According to revTPSS, SnTaNbS<sub>5</sub>O in Cm (remark: doubtful: it includes the strain energy of another functional's geometry) has an E<sub>f</sub> of -0.9 eV/atom.
At the HSE06 level, TiMoCN in R-3m (remark: doubtful: it includes the strain energy of another functional's geometry) shows an E<sub>f</sub> of -0.7 eV/atom.
According to PBEsol, MgIn<sub>2</sub>Cl<sub>4</sub> in C2/m has an E<sub>f</sub> of -1.3 eV/atom.
At the PET-OMat-S (machine-learned potential) level, AuZn<sub>5</sub> in P-62m shows an E<sub>f</sub> of -0.1 eV/atom.